Computed values

Within r²SCAN+rVV10+SOC, a neutral Ga vacancy (site 1 of 2) in ScInGaN3 (C2) (36-atom cell, from the pure elements) (remark: doubtful: it includes the strain energy of another functional's geometry) is found to have a defect formation enthalpy ΔHf of 5.45 eV.
A neutral F interstitial in Cs2Ga3 (Fmmm) (30-atom cell, Cs-rich) was studied in r2SCAN, where its defect formation enthalpy ΔHf equals -4.28 eV.
A neutral Te-on-Zn antisite (Te_Zn) (site 4 of 5) in trigonal CdZn5S4Te2 (P3m1, #156) (36-atom simulation cell, with respect to the elemental phases) was studied in PET-MAD-S 1.6 (machine-learned potential), where its defect formation enthalpy ΔHf equals 3.42 eV.
Within mBEEF, a neutral Ga vacancy (site 2 of 5) in Ga7AlSb8 (Pmm2) (32-atom cell, from the pure elements) (remark: doubtful: it includes the strain energy of another functional's geometry) is found to have a defect formation enthalpy ΔHf of 2.66 eV.
A neutral Al-on-Sc antisite in Sc2Cu3Al (P63/mmc) (36-atom cell, from the pure elements) was studied in BEEF-vdW (remark: doubtful: it includes the strain energy of another functional's geometry), where its defect formation enthalpy ΔHf equals 0.08 eV.
Within r2SCAN, a neutral N vacancy in Ti4InBiN2 (P-6m2) (32-atom cell, from the pure elements) is found to have a defect formation enthalpy ΔHf of 4.48 eV.
A neutral Se-on-P antisite (Se_P) in monoclinic AlPSe3 (C2/m, #12) (30-atom simulation cell, with respect to the elemental phases) was studied in r2SCAN (remark: doubtful: it includes the strain energy of another functional's geometry), where its defect formation enthalpy ΔHf equals 0.91 eV.
Within TM, a neutral Ge vacancy (V_Ge) (site 5 of 5) in trigonal SnGe11 (P31m, #157) (36-atom supercell, Ge-rich conditions) (remark: doubtful: it includes the strain energy of another functional's geometry) is found to have a defect formation enthalpy ΔHf of 2.40 eV.
Within r2SCAN, a neutral C self-interstitial (C_i) in trigonal Ta2Mo3CrC6 (P3m1, #156) (48-atom simulation cell, with respect to the elemental phases) is found to have a defect formation enthalpy ΔHf of 0.12 eV.
Within PET-OMat-S+D3(BJ) (machine-learned potential), a neutral Ga vacancy (V_Ga) (site 1 of 3) in monoclinic ordered In0.5Ga0.375Al0.125As (Pm, #6) (32-atom simulation cell, with respect to the elemental phases) is found to have a defect formation enthalpy ΔHf of 2.81 eV.
A neutral Ni vacancy (site 3 of 3) in CoPt3Ni2 (C2/m) (36-atom cell, from the pure elements) was studied in r2SCAN, where its defect formation enthalpy ΔHf equals 1.05 eV.
A neutral Co-on-Mg antisite in MgCo6GaC2 (Fm-3m) (40-atom cell, from the pure elements) was studied in HSE06 (remark: doubtful: it includes the strain energy of another functional's geometry), where its defect formation enthalpy ΔHf equals 0.57 eV.
Within PBEsol+D3(BJ), neutral O at an interstitial site (O_i) in triclinic ordered InAs0.75Sb0.25 (P1, #1) (32-atom simulation cell, with respect to the elemental phases) (remark: doubtful: it includes the strain energy of another functional's geometry) is found to have a defect formation enthalpy ΔHf of -1.18 eV.
A neutral vanadium-on-Sr antisite in rhombohedral SrNi2V2O8 (R-3, #148) (52-atom simulation cell, with respect to the elemental phases) was studied in r2SCAN, where its defect formation enthalpy ΔHf equals 4.76 eV.
Within r²SCAN+SOC, a neutral Mo-on-W antisite (next to 7 Mo and 1 W) in W3Mo13 (Amm2) (32-atom cell, Mo-rich) (remark: doubtful: it includes the strain energy of another functional's geometry) is found to have a defect formation enthalpy ΔHf of 0.01 eV.
A neutral Ta-on-Al antisite (Ta_Al) in tetragonal TaPd6Al (P4/mmm, #123) (32-atom simulation cell, with respect to the elemental phases) was studied in r2SCAN, where its defect formation enthalpy ΔHf equals 1.79 eV.